Calculated properties

* monoclinic SnCdO2 (space group P21/m): mBJ hole conductivity effective mass (directional harmonic mean) 1.015 m_e
* Ni3Sn-type InTi3: LDA volume 17.0 Å^3/atom
* trigonal HfKCsF6 (space group P3m1): PBEsol volume 17.9 Å^3/atom
* Cd2STe (space group P3m1): PBEsol (remark: without LO-TO splitting) highest phonon wavenumber at q = 0 (without LO–TO splitting) 260 cm⁻¹
* B27 TiSi, +3% isotropic strain within the (010) plane: SCAN near-Fermi-level density of states (DOS, window half-width ≈ 0.2 eV) 0.330 states/eV per atom
* rhombohedral AlGa2Sc2N5 (space group R3m): SevenNet-0 (machine-learned potential) C44 93.74 GPa, Hill-averaged Poisson ratio 0.309, polycrystalline longitudinal elastic wave velocity vl 7.960 km s⁻¹, vt (polycrystal) 4.181 km s⁻¹, elastic Debye temperature θD 644.2 K
* monoclinic Ca2Br3Cl (space group Pm), uniaxially strained by +1.2% along [001]: PBEsol conduction-band effective mass 0.72 m_e
* monoclinic Mn2CuAgAs2 (space group Pm), uniaxially strained by -1.5% along [100]: PBE near-Fermi-level density of states (DOS, window half-width ≈ 0.4 eV) 0.468 states/eV per atom, maximum spin magnetic moment on a single atom 3.379 μB, strain energy 0.926 meV per atom, uniaxial stress (+ tensile, − compressive) -0.971 GPa
* trigonal GaCuS2 (space group P3m1), +2% equibiaxial strain in (10-10), other strain components zero: r²SCAN (remark: doubtful: the average over energy may be far from the value at the Fermi level itself, and can even change the other way) near-Fermi-level density of states (DOS, window half-width ≈ 0.2 eV) 0.120 states/eV per atom
* monoclinic ZrO2: PBEsol (remark: doubtful: the differences between the cells may be largely numerical noise or rounding) conduction-band effective mass 1.59 m_e
* orthorhombic Hf2TiSi6 (space group C222): PW91 theoretical band gap 0.00 eV
* Mg4I5Br3, freestanding sheet, +3% in-plane biaxial strain: PBEsol strain energy 9.528 meV per atom, average in-plane stress (tensile positive) 1.062 N/m
* Hf2GeTiO8 (space group P-4m2): PBE volume 10.8 Å^3/atom
* rhombohedral CuSbS2 (space group R3m): r²SCAN a-axis lattice constant 3.743 Å, cell length c 21.65 Å, calculated density 4.730 g/cc, average nearest-neighbour interatomic distance 2.365 Å, shortest Sb–X distance (X in the first shell) 2.731 Å, longest Sb–X distance (X = first-shell neighbor) 2.736 Å [experiment: CuSbS2 (orthorhombic, Pnma): density = 4.98 g/cm³]
* orthorhombic W5GeSi9 (space group Fmm2), -2% isotropic strain within the (001) plane: MACE-MPA-0 (machine-learned potential) strain energy 23.00 meV per atom, mean in-plane stress σ∥ (positive = tensile) -13.92 GPa
* Sn2GeSi (space group Pm): PBE near-Fermi-level density of states (DOS, window half-width ≈ 0.4 eV) 0.093 states/eV per atom